compound, symmetry, case, functional, remark, result, observed
monoclinic seleninyl fluoride, #11, at p = 2 GPa, PBEsol+D3, -, lowest optical phonon at the zone centre (negative if imaginary) 88.72 cm⁻¹, -
YVB4, P6/mmm, -, PET-OMat-S (machine-learned potential), -, lowest optical phonon at the zone centre (negative if imaginary) 212.8 cm⁻¹, -
trigonal yttrium orthoaluminate, #156, -, MACE-MPA-0 (machine-learned potential), -, lowest optical phonon at the zone centre (negative if imaginary) 125.9 cm⁻¹, -
Ga5PAs4, I-4m2, -0.8% biaxial strain in the (001) plane, PET-MAD-S 1.6 (machine-learned potential), -, lowest optical phonon at the zone centre (negative if imaginary) 62.49 cm⁻¹, -
orthorhombic CuGeNO, #59, -, MACE-MPA-0 (machine-learned potential), doubtful: it relaxed to a cell whose proportions differ from the given one's by over 8%, lowest optical phonon at the zone centre (negative if imaginary) 23.92 cm⁻¹, -
Ir2CuAl, Fm-3m, -, PET-OMat-S (machine-learned potential), -, lowest optical phonon at the zone centre (negative if imaginary) 121.0 cm⁻¹, -
monoclinic Cs2SiS3, #12, "uniaxially strained by -2.25% along [010], zero transverse strain", DFT-r2SCAN, -, lowest optical phonon at the zone centre (negative if imaginary) 29.64 cm⁻¹; mean electronic relative permittivity 3.321; long-wavelength refractive index (mean over directions) 1.823, -
orthorhombic Au2BaP4, #70, -, DFT-HSE06, -, lowest optical phonon at the zone centre (negative if imaginary) 20.03 cm⁻¹, -
tetragonal BiAuOSe, #129, -, rVV10, -, lowest optical phonon at the zone centre (negative if imaginary) -82.31 cm⁻¹, -
hexagonal gallium nitride, -, strained +6.75% in shear between [1-100] and [11-20], DFT-HSE06, -, lowest optical phonon at the zone centre (negative if imaginary) 140.9 cm⁻¹, -
orthorhombic ZnHgS2, #33, "(001) biaxial strain, ε = -1%", DFT-r2SCAN, -, lowest optical phonon at the zone centre (negative if imaginary) 29.35 cm⁻¹, -
SiSe2, I-42d, at 3 GPa, DFT-PBEsol, -, lowest optical phonon at the zone centre (negative if imaginary) 75.81 cm⁻¹; mean lattice thermal conductivity at 300 K 4.743 W/(m K); lattice thermal conductivity across the c axis at 300 K 4.072 W/(m K); lattice thermal conductivity along the c axis at 300 K 6.085 W/(m K); mean lattice thermal conductivity at 300 K with a single isotope of each element 4.930 W/(m K), -
orthorhombic Ga2RhIn3, #71, in the unit cell of Mg3RhGa2, DFT-r2SCAN, -, lowest optical phonon at the zone centre (negative if imaginary) 32.33 cm⁻¹, -
rhombohedral SnAgP, #160, -, DFT-HSE06, -, lowest optical phonon at the zone centre (negative if imaginary) 58.35 cm⁻¹, -
monoclinic Zn4MgO5, #12, -, rigid-ion Morse (force field), -, lowest optical phonon at the zone centre (negative if imaginary) 147.2 cm⁻¹, -
tetragonal silver cadmium iodide, #121, "(100) biaxial strain, ε = -1.2%", DFT-r2SCAN, -, lowest optical phonon at the zone centre (negative if imaginary) 29.14 cm⁻¹; mean electronic relative permittivity 4.331; long-wavelength refractive index (mean over directions) 2.081, -
hexagonal diamond (carbon), -, initially hexagonal diamond, rev-vdW-DF2, -, lowest optical phonon at the zone centre (negative if imaginary) 523.4 cm⁻¹; mean lattice thermal conductivity at 300 K 1691 W/(m K); lattice thermal conductivity across the c axis at 300 K 1732 W/(m K); lattice thermal conductivity along the c axis at 300 K 1609 W/(m K); mean lattice thermal conductivity at 300 K with a single isotope of each element 2156 W/(m K), "C (diamond, Fd-3m): thermal conductivity 2000 W/(m K) (type I); C (graphite, P63/mmc): thermal conductivity 2000 W/(m K) (in the basal plane, 298 K, HOPG); C (pyrolytic graphite, P63/mmc): thermal conductivity 5.7 W/(m K) (along c, 300 K)"
beta-ZrSi, Cmcm, -, SOGGA, -, lowest optical phonon at the zone centre (negative if imaginary) 167.5 cm⁻¹, -
tetragonal SnCuCa, #129, -, DFT-r2SCAN, -, lowest optical phonon at the zone centre (negative if imaginary) 45.02 cm⁻¹, -
monoclinic RuAsTe, #14, strained +5.4% in shear between [100] and [010], DFT-PBEsol, -, lowest optical phonon at the zone centre (negative if imaginary) 95.45 cm⁻¹, -
Mg2AlIn3O8, R-3m, on the lattice of Mg2AlGa3O8, DFT-r2SCAN, -, lowest optical phonon at the zone centre (negative if imaginary) 68.88 cm⁻¹; mean electronic relative permittivity 3.374; long-wavelength refractive index (mean over directions) 1.837; birefringence (extraordinary less ordinary index) 0.001, -
hexagonal Co3YB2, #191, at p = 10 GPa, HSEsol, -, lowest optical phonon at the zone centre (negative if imaginary) 181.4 cm⁻¹, -
orthorhombic Bi2CdSr2, #36, -, PET-OMat-S (machine-learned potential), -, lowest optical phonon at the zone centre (negative if imaginary) 40.45 cm⁻¹, -
rhombohedral Sn3Ge2SiN8, #160, at p = 3 GPa, DFT-r2SCAN, -, lowest optical phonon at the zone centre (negative if imaginary) 97.10 cm⁻¹; mean lattice thermal conductivity at 300 K 22.66 W/(m K); lattice thermal conductivity across the c axis at 300 K 21.09 W/(m K); lattice thermal conductivity along the c axis at 300 K 25.79 W/(m K); mean lattice thermal conductivity at 300 K with a single isotope of each element 23.58 W/(m K), -